DFT results

* cubic diamond (carbon), substitutional Li dopant, charge -3, atom: C with 3 C at 1.48 Å and 1 Li at 1.73 Å, 1.7 Å from the defect: PBEsol ΔSCF on r²SCAN geometries (remark: such values missed their lab check) C 1s binding energy shift with respect to the pristine bulk -5.71 eV
* Si–Sn bond oxidation by peracetic acid in water (Si(OH)3–SnH3 cluster model of SiGeSn), 3 additional explicit water molecules, 1 M etchant, stepwise oxidation: r²SCAN-D4/SMD//B3LYP-D4 (remark: this method missed its lab check; the change with temperature is unreliable) per-bond log10 TST rate (rate in s⁻¹) for 1 M etchant at T = 80 °C 1.7
* gas-phase ion-pair formation e⁻ + 4-ClC6H4NH2 → C6H6N⁺ (SMILES Nc1cc[c]cc1) + Cl⁻ + e⁻, parent molecule: 4-chloroaniline: PBE0-D3(BJ)//ωB97X-D3(BJ) (remark: not checked against measurements) 0 K thermochemical threshold energy 8.17 eV
* gas-phase silylation reaction SnCl4 + Si2H6 → Sn(SiH3)Cl3 + SiH3Cl: ωB97M-V//ωB97X-D3(BJ) Eckart tunnelling correction κ for the highest-energy TS at 100 °C 1, Eckart tunnelling correction κ for the highest-energy TS at 200 °C 1, Eckart tunnelling correction κ for the highest-energy TS at 300 °C 1, Eckart tunnelling correction κ for the highest-energy TS at 400 °C 1
* reaction of [Ni(H2O)6]²⁺ with C6H8N3O2⁻ in water to give [Ni(C6H8N3O2)(H2O)3]⁺ and 3 H2O, ligand, in any protonation state: L-histidinate: r²SCAN-D4/SMD//B3LYP-D4 with no outer waters (remark: the same calculation in ωB97M-V/SMD missed its lab check; the method's mean absolute error on like measurements is 8.8 log units) log10 of the stability constant at 25 °C 22.7
* germanium, substitutional N dopant, at the measured lattice, charge 0, spin 1/2, about C3v symmetry, nucleus: Ge with 4 Ge at 2.45 to 2.48 Å, 4.21 Å from the atom with the most spin, mean of 3 alike: HSE (remark: probably depends on the cell's size; sensitive to the k-mesh; rough, as it's sensitive to the k-mesh; the isotropic part lacks core polarization) ⁷³Ge Fermi contact hyperfine interaction -3.27 MHz, ⁷³Ge axial hyperfine parameter b (defined by A∥ = a + 2b) -0.51 MHz
* CNH2 on the Al/Ni-terminated (110) surface of NiAl: rev-vdW-DF2 nearest surface Ni distance from adsorbate C 1.91 angstrom, nearest surface Al distance from adsorbate C 2.31 angstrom, intra-adsorbate C–N bond length 1.36 angstrom, intra-adsorbate N–H bond length 1.02 angstrom
* Σ13 (510)[001] symmetric tilt grain boundary in rock-salt TiN: GGA-PBEsol (remark: not checked against measurements) EGB 2.249 J/m²
* gaseous [Cu(iPr-amd)]2, name: (N,N'-diisopropylacetamidinato)copper dimer: ωB97M-V without VV10//ωB97X-D3(BJ) (remark: not checked against measurements) isotropic static electronic polarizability 41.2 Å3
* Sc-doped β-Ga2O3 (C2/m, 4.17% of Ga sites substituted, 1.6×10²¹ cm⁻³), dopants: neutral and periodic, site neighbors: 6 O, lattice: undoped r2SCAN, site symmetry: m, SOC: off: HSE06 on r²SCAN geometries (remark: this method missed its lab check) computed energy gap change due to doping, between the band edges of host character 0.155 eV
* O vacancy in amorphous In–Ga–O with a cation ratio In:Ga of 1:2, realization no. 4 of the 180-atom cell: r²SCAN (remark: a learned potential made the glass; not checked against measurements) ⟨E⟩ over all locally relaxed O sites minus E of the most stable configuration found, charge state +2 1.51 eV, std. dev. of the energy over all O sites, charge +2, locally relaxed structures 0.74 eV
* reaction Ru(dmbd)(CO)3* → Ru(dmbd)(CO)2* + CO* on Al-terminated RuAl(100), dmbd: 2,3-dimethylbutadiene: harmonic transition-state theory on rev-vdW-DF2 (remark: this method missed its lab check on barriers) log10 of the forward rate coefficient in s⁻¹ at 200 °C 5.3, log10 of the forward rate coefficient in s⁻¹ at 300 °C 6.6, log10 of the forward rate coefficient in s⁻¹ at 400 °C 7.5, log10 of the reverse rate constant in s⁻¹ at 300 °C, per site at unit coverages -4.8, log10 of the reactive uptake coefficient per gas-surface collision at T = 300 °C -2.0